DFT results

harmonic transition-state theory on rev-vdW-DF2 gives the reaction Mo(OH)* → Mo* + OH* on Si-terminated hexagonal MoSi2(10-11) (remark: this method missed its lab check on barriers; the saddle has no imaginary mode on a rigid slab) a log10 kf(200 °C) in s⁻¹ of 3.9, a log10 kf(300 °C) in s⁻¹ of 5.3, a log10 kf(400 °C) in s⁻¹ of 6.2 and a log10 of the reverse reaction rate per site in s⁻¹ at unit coverages and 300 °C of 9.2. harmonic transition-state theory on optB88-vdW//rev-vdW-DF2 gives the reaction SiClF* → SiF* + Cl* on Si-terminated IrSi(011) (axes b < a < c) (remark: the same calculation in rev-vdW-DF2 missed its lab check on barriers) a log10 kf(200 °C) in s⁻¹ of 8.1, a log10 kf(300 °C) in s⁻¹ of 8.9, a log10 kf(400 °C) in s⁻¹ of 9.5 and a log10 of the reverse reaction rate per site in s⁻¹ at unit coverages and 300 °C of 9.4. harmonic transition-state theory on rev-vdW-DF2 predicts that Mo(C₆H₆)₂(a) → Mo(C₆H₆)(a) + C₆H₆(a) on the molybdenum (321) surface (remark: this method missed its lab check on barriers; DFT didn't follow the whole path) has a log10 kf(200 °C) in s⁻¹ of 10.7, a log10 kf(300 °C) in s⁻¹ of 10.9, a log10 kf(400 °C) in s⁻¹ of 11.1, a log10 of the reverse reaction rate per site in s⁻¹ at unit coverages and 300 °C of 0.6 and a reactive sticking coefficient at 300 °C (log10) of 0.0. harmonic transition-state theory on optB88-vdW//rev-vdW-DF2 predicts that the reaction CH* → C* + H* on Si-terminated C54-TiSi2(111) (remark: the same calculation in rev-vdW-DF2 missed its lab check on barriers) has a log10 kf(200 °C) in s⁻¹ of 2.4, a log10 kf(300 °C) in s⁻¹ of 4.3 and a log10 kf(400 °C) in s⁻¹ of 5.6. harmonic transition-state theory on RPBE//rev-vdW-DF2 gives the reaction Ru(tmm)(CO)3* → Ru(CH2C(CH)CH2)(CO)3* + H* on Ru(0001) precovered with 10.1 O per nm² (1.59 nm² cell, tmm: trimethylenemethane) (remark: may be too fast, as any rise to the separated fragments isn't counted; the reactant is unbound in this method, so this means little) a log10 kf(200 °C) in s⁻¹ of 1.4, a log10 kf(300 °C) in s⁻¹ of 3.4 and a log10 kf(400 °C) in s⁻¹ of 4.7. harmonic transition-state theory on r2SCAN+rVV10//rev-vdW-DF2 predicts that the CH₃CH(CH₂)NC(CH₃)NCH(CH₃)CH₃* + O* → CH₃CH(CH)NC(CH₃)NCH(CH₃)CH₃* + OH* step on the (0001) surface of Co (remark: the same calculation in rev-vdW-DF2 missed its lab check on barriers; its magnetic state may differ from rev-vdW-DF2's) has a log10(kf/s⁻¹) at 200 °C, per site at unit coverages of 3.6, a log10(kf/s⁻¹) at 300 °C, per site at unit coverages of 5.3, a log10(kf/s⁻¹) at 400 °C, per site at unit coverages of 6.5 and a log10 of the reverse reaction rate per site in s⁻¹ at unit coverages and 300 °C of 6.1. harmonic transition-state theory on rev-vdW-DF2 predicts that the reaction of adsorbed MoBr₄ with adsorbed H to form adsorbed MoBr₃ and adsorbed HBr on the Si-terminated (110) facet of Mo₃Si (remark: this method missed its lab check on barriers; probably too high; only an estimate, as no saddle converged) has a log10(kf/s⁻¹) at 200 °C, per site at unit coverages of 2.4, a log10(kf/s⁻¹) at 300 °C, per site at unit coverages of 4.7, a log10(kf/s⁻¹) at 400 °C, per site at unit coverages of 6.3 and a log10 of the reverse reaction rate per site in s⁻¹ at unit coverages and 300 °C of 6.6. harmonic transition-state theory on RPBE//rev-vdW-DF2 gives the surface reaction Al(CH₃CH(CH₂)CH₃)2(acac)(ads) → Al(CH₃CH(CH₂)CH₃)2(ads) + acac(ads) on Al/Sc-terminated Al₃Sc(111) (acac: acetylacetonate) (remark: DFT didn't follow the whole path; the reactant is unbound in this method, so this means little) a log10 kf(200 °C) in s⁻¹ of 9.5, a log10 kf(300 °C) in s⁻¹ of 10.2 and a log10 kf(400 °C) in s⁻¹ of 10.7. harmonic transition-state theory on RPBE//rev-vdW-DF2 predicts that the surface reaction RhCl₃* + AlCl₂* ⟶ AlCl₃* + RhCl₂* on the Al/Rh-terminated RhAl(110) slab (remark: the path may rise further; only an estimate, as no saddle converged) has a log10(kf/s⁻¹) at 200 °C, per site at unit coverages of 7.8, a log10(kf/s⁻¹) at 300 °C, per site at unit coverages of 8.5, a log10(kf/s⁻¹) at 400 °C, per site at unit coverages of 9.0 and a log10 of the reverse reaction rate per site in s⁻¹ at unit coverages and 300 °C of 1.8. harmonic transition-state theory on optB88-vdW//rev-vdW-DF2 predicts that the reaction Ta((CH3)3CN)(N(CH3)2)3* → Ta((CH3)3CN)(N(CH3)2)2* + N(CH3)2* on Al-terminated Al3Ta(110) (remark: the same calculation in rev-vdW-DF2 missed its lab check on barriers) has a log10 kf(200 °C) in s⁻¹ of 7.4, a log10 kf(300 °C) in s⁻¹ of 8.5, a log10 kf(400 °C) in s⁻¹ of 9.3, a log10 of the reverse reaction rate per site in s⁻¹ at unit coverages and 300 °C of 1.4 and a reactive sticking coefficient at 300 °C (log10) of 0.0. harmonic transition-state theory on r2SCAN+rVV10//rev-vdW-DF2 gives Cl atom transfer from adsorbed Ti(CH₃)Cl₂ to the Al-terminated Al₃Ti(110) surface, leaving Ti(CH₃)Cl* (remark: the same calculation in rev-vdW-DF2 missed its lab check on barriers; may include the slab's own magnetism; no saddle was found on the path) a log10 kf(200 °C) in s⁻¹ of 8.4, a log10 kf(300 °C) in s⁻¹ of 9.3, a log10 kf(400 °C) in s⁻¹ of 10.0 and a log10 of the reverse reaction rate per site in s⁻¹ at unit coverages and 300 °C of 13.1. harmonic transition-state theory on rev-vdW-DF2 predicts that the reaction Ta(N(CH3)2)(NH2)* + H* → Ta(NH2)* + HN(CH3)2* on N-terminated ε-TaN(10-11) (remark: this method missed its lab check on barriers) has a log10(kf/s⁻¹) at 200 °C, per site at unit coverages of -11.3, a log10(kf/s⁻¹) at 300 °C, per site at unit coverages of -7.0, a log10(kf/s⁻¹) at 400 °C, per site at unit coverages of -4.0 and a log10 of the reverse reaction rate per site in s⁻¹ at unit coverages and 300 °C of 2.9. harmonic transition-state theory on RPBE//rev-vdW-DF2 predicts that W(CH₃)₆(a) → W(CH₃)₅(a) + CH₃(a) on the tungsten (110) surface (remark: the reactant is unbound in this method, so this means little) has a log10 kf(200 °C) in s⁻¹ of 10.4, a log10 kf(300 °C) in s⁻¹ of 10.6 and a log10 kf(400 °C) in s⁻¹ of 10.8. harmonic transition-state theory on RPBE//rev-vdW-DF2 gives the reaction cyclo[C(CH3)(SiH2)CHCHCHCH]* → (MeCp)* + SiH2* on Sc/Si-terminated ScSi(010) (axes c < a < b) (remark: the program warned about an electronic state) a log10 kf(200 °C) in s⁻¹ of 10.5, a log10 kf(300 °C) in s⁻¹ of 11.0, a log10 kf(400 °C) in s⁻¹ of 11.4 and a log10 of the reverse reaction rate per site in s⁻¹ at unit coverages and 300 °C of 0.2. harmonic transition-state theory on rev-vdW-DF2 predicts that the reaction CH3CCHC* → CH2CCHC* + H* on Co/Si-terminated CoSi2(110) (remark: this method missed its lab check on barriers) has a log10 kf(200 °C) in s⁻¹ of 8.4, a log10 kf(300 °C) in s⁻¹ of 9.1, a log10 kf(400 °C) in s⁻¹ of 9.6 and a log10 of the reverse reaction rate per site in s⁻¹ at unit coverages and 300 °C of 10.6. harmonic transition-state theory on rev-vdW-DF2 gives the transfer of one CH₃ group from adsorbed Al(Me-amd)(CH₃)₂ to the Al/Co-terminated CoAl(110) surface to leave adsorbed Al(Me-amd)(CH₃) (Me-amd: N,N'-dimethylacetamidinate) (remark: this method missed its lab check on barriers; a bond is so stretched that an adsorbate may be little more than its pieces) a log10 kf(200 °C) in s⁻¹ of 10.1, a log10 kf(300 °C) in s⁻¹ of 10.7 and a log10 kf(400 °C) in s⁻¹ of 11.1.